## gaseous Al(tBu)3, name: tris(tert-butyl)aluminium
G0W0@ωB97X-D3(BJ)//ωB97X-D3(BJ) results
remark: not checked against measurements
binding energy of the occupied level numbered 14 from the HOMO, degenerate sets counted once: 22.0 eV
binding energy of the occupied level numbered 15 from the HOMO, degenerate sets counted once: 24.9 eV

## tantalum heminitride (P-3m1), suspended (01-11)-oriented film, 1.17 nm in thickness,, 15 atomic layers, both faces Ta-terminated and cut 0.18 Å above the next N layer, 300 K, current along [2-1-10]
r²SCAN results
remark: not checked against measurements
ballistic Landauer conductance per unit width at μ − EF = -0.2 eV: 7.01 G₀/nm
ballistic Landauer conductance per unit width at μ − EF = -0.1 eV: 8.19 G₀/nm
ballistic Landauer conductance per unit width at μ − EF = +0.1 eV: 10.4 G₀/nm
ballistic Landauer conductance per unit width at μ − EF = +0.2 eV: 10.8 G₀/nm

## crystalline Al2O3 (R-3c), etch reaction 1/2 Al2O3(s) + 3 HCl(g) + 2 CH3CN(g) → AlCl3(CH3CN)2(g) + 1.5 H2O(g)
r²SCAN+rVV10 results
overall energy of reaction per atom etched: -0.21 eV

## cuprite dicopper oxide, N incorporated on the O sublattice, net spin 2 μB at charge +1 and 1 μB at charge 0
HSE06 + one-dimensional multiphonon theory results
remark: such values missed their lab check badly, and real capture can be far faster
direct multiphonon hole capture cross-section at 300 K, charge state 0: 1.4e-15 cm²
direct multiphonon hole capture cross-section at 150 K, charge state 0: 2.4e-15 cm²
direct multiphonon hole capture cross-section at 450 K, charge state 0: 1.1e-15 cm²
direct multiphonon rate coefficient for hole capture at T = 300 K into the defect with initial charge q = 0: 1.2e-08 cm³/s
activation energy of the hole capture cross section near 300 K for charge state 0: -0.02 eV